Computed values

According to r²SCAN shifted to the HSE06 gap, TlPaGeO5 [C2/c] has a direct absorption edge (α = 1 μm⁻¹) of 4.36 eV, a calculated absorption edge offset above Eg of 0.22 eV, a direct absorption edge (α = 10 μm⁻¹) of 5.43 eV, an α at 589 nm (direct transitions only) of 0.00 per μm and a theoretical maximum power conversion efficiency of a 0.5 μm thick solar cell from direct absorption of 0.0 %. At the r²SCAN+U shifted to the HSE06 gap level, KMnScF6 [P-31c] shows a direct absorption edge (α = 1 μm⁻¹) of 6.03 eV, a calculated absorption edge offset above Eg of 0.32 eV, a direct absorption edge (α = 10 μm⁻¹) of 9.19 eV, an α at 589 nm (direct transitions only) of 0.00 per μm and a theoretical maximum power conversion efficiency of a 0.5 μm thick solar cell from direct absorption of 0.0 %. According to r²SCAN shifted to the HSE06 gap, Rb2CeTe3O12 [R-3m] has a direct absorption edge (α = 1 μm⁻¹) of 3.73 eV, a calculated absorption edge offset above Eg of 0.33 eV, a direct absorption edge (α = 10 μm⁻¹) of 4.35 eV, an α at 589 nm (direct transitions only) of 0.00 per μm and a theoretical maximum power conversion efficiency of a 0.5 μm thick solar cell from direct absorption of 0.7 %. According to r²SCAN+rVV10 shifted to the HSE06 gap, KSrBr3 [R-3] has a direct absorption edge (α = 1 μm⁻¹) of 5.88 eV, a calculated absorption edge offset above Eg of 0.06 eV, a direct absorption edge (α = 10 μm⁻¹) of 6.59 eV, an α at 589 nm (direct transitions only) of 0.00 per μm and a theoretical maximum power conversion efficiency of a 0.5 μm thick solar cell from direct absorption of 0.0 %. According to r²SCAN shifted to the HSE06 gap, Eu2GeB2O8 [Pbcn] has a direct absorption edge (α = 1 μm⁻¹) of 3.16 eV, a calculated absorption edge offset above Eg of 0.02 eV, a direct absorption edge (α = 10 μm⁻¹) of 3.30 eV, an α at 589 nm (direct transitions only) of 0.00 per μm and a theoretical maximum power conversion efficiency of a 0.5 μm thick solar cell from direct absorption of 3.0 %. According to r²SCAN+rVV10 shifted to the HSE06 gap, Rb5AsS4Cl2 [Amm2] has a direct absorption edge (α = 1 μm⁻¹) of 3.85 eV, a calculated absorption edge offset above Eg of 0.48 eV, a direct absorption edge (α = 10 μm⁻¹) of 4.34 eV, an α at 589 nm (direct transitions only) of 0.00 per μm and a theoretical maximum power conversion efficiency of a 0.5 μm thick solar cell from direct absorption of 0.5 %. According to r²SCAN shifted to the HSE06 gap, Li2CaH4 [I4_1/amd] has a direct absorption edge (α = 1 μm⁻¹) of 3.48 eV, a calculated absorption edge offset above Eg of 0.32 eV, a direct absorption edge (α = 10 μm⁻¹) of 3.91 eV, an α at 589 nm (direct transitions only) of 0.00 per μm and a theoretical maximum power conversion efficiency of a 0.5 μm thick solar cell from direct absorption of 1.2 %. At the r²SCAN+rVV10 shifted to the HSE06 gap level, Fr2SnBrCl5 [I4mm] shows a direct absorption edge (α = 1 μm⁻¹) of 3.86 eV, a calculated absorption edge offset above Eg of 0.40 eV, a direct absorption edge (α = 10 μm⁻¹) of 4.85 eV, an α at 589 nm (direct transitions only) of 0.00 per μm and a theoretical maximum power conversion efficiency of a 0.5 μm thick solar cell from direct absorption of 0.5 %. According to r²SCAN shifted to the HSE06 gap, Na2Mg3H8 [C2/m] has a direct absorption edge (α = 1 μm⁻¹) of 5.16 eV, a calculated absorption edge offset above Eg of 0.36 eV, a direct absorption edge (α = 10 μm⁻¹) of 5.62 eV, an α at 589 nm (direct transitions only) of 0.00 per μm and a theoretical maximum power conversion efficiency of a 0.5 μm thick solar cell from direct absorption of 0.0 %. According to r²SCAN+rVV10 shifted to the HSE06 gap, C8H4Br6 [C2/c] has a direct absorption edge (α = 1 μm⁻¹) of 4.16 eV, a calculated absorption edge offset above Eg of 0.15 eV, a direct absorption edge (α = 10 μm⁻¹) of 4.33 eV, an α at 589 nm (direct transitions only) of 0.00 per μm and a theoretical maximum power conversion efficiency of a 0.5 μm thick solar cell from direct absorption of 0.0 %. At the r²SCAN shifted to the HSE06 gap level, NdPaO4 [R-3m] (remark: 4f levels left out) shows a direct absorption edge (α = 1 μm⁻¹) of 5.24 eV, a calculated absorption edge offset above Eg of 0.24 eV, a direct absorption edge (α = 10 μm⁻¹) of 5.41 eV, an α at 589 nm (direct transitions only) of 0.00 per μm and a theoretical maximum power conversion efficiency of a 0.5 μm thick solar cell from direct absorption of 0.0 %. According to r²SCAN shifted to the HSE06 gap + SOC, La3O4At [P4/mmm] has a direct absorption edge (α = 1 μm⁻¹) of 3.55 eV, a calculated absorption edge offset above Eg of 0.26 eV, a direct absorption edge (α = 10 μm⁻¹) of 4.54 eV, an α at 589 nm (direct transitions only) of 0.00 per μm and a theoretical maximum power conversion efficiency of a 0.5 μm thick solar cell from direct absorption of 1.0 %.